Simulation summary

single Au adatom at an A step (with a square microfacet) of Ru(0001) | transition-state theory on RPBE with PBEsol's prefactor (remark: the same calculation in r2SCAN+rVV10 missed its lab check on barriers) | intralayer hop rate per path on the terrace, 25 °C: 2.3e+10 s⁻¹
a single Al adatom at an A step (with a square microfacet) of Ag(111) | transition-state theory on RPBE with r2SCAN+rVV10's prefactor (remark: the same calculation in r2SCAN+rVV10 missed its lab check on barriers; the adatom is metastable, as it's lower once it enters or rearranges the surface; only a scale, as the barrier is under 3 kT) | intralayer hop rate per path on the terrace, 25 °C: 5.8e+11 s⁻¹ | intralayer hop rate per path on the terrace, 100 °C: 7.9e+11 s⁻¹ | intralayer hop rate per path on the terrace, 250 °C: 1.1e+12 s⁻¹ | intralayer hop rate per path on the terrace, 400 °C: 1.4e+12 s⁻¹
a single W adatom at a close-packed step of Rh(100) | transition-state theory on r2SCAN+rVV10 with PBEsol's prefactor (remark: this method missed its lab check on barriers; the adatom is metastable, as it's lower once it enters or rearranges the surface; the program warned about an electronic state; the slab's magnetism may be an artefact) | intralayer hop rate per path on the terrace, 25 °C: 4.8e-17 s⁻¹ | intralayer hop rate per path on the terrace, 100 °C: 2.8e-11 s⁻¹ | intralayer hop rate per path on the terrace, 250 °C: 0.00011 s⁻¹ | intralayer hop rate per path on the terrace, 400 °C: 0.46 s⁻¹
single Al adatom at a triangular-microfacet step edge (B step) on the (111) face of Au | transition-state theory on PBEsol with r2SCAN+rVV10's prefactor (remark: the same calculation in r2SCAN+rVV10 missed its lab check on barriers; the adatom is metastable, as it's lower once it enters or rearranges the surface) | intralayer hop rate per path on the terrace, 25 °C: 4.6e+10 s⁻¹ | intralayer hop rate per path on the terrace, 100 °C: 1.1e+11 s⁻¹
single Pt adatom at a triangular-microfacet step edge (B step) on the (0001) face of Ti | transition-state theory on RPBE with PBEsol's prefactor (remark: the same calculation in r2SCAN+rVV10 missed its lab check on barriers) | intralayer hop rate per path on the terrace, 25 °C: 2e+09 s⁻¹ | intralayer hop rate per path on the terrace, 100 °C: 8.1e+09 s⁻¹ | intralayer hop rate per path on the terrace, 250 °C: 4e+10 s⁻¹ | intralayer hop rate per path on the terrace, 400 °C: 9.7e+10 s⁻¹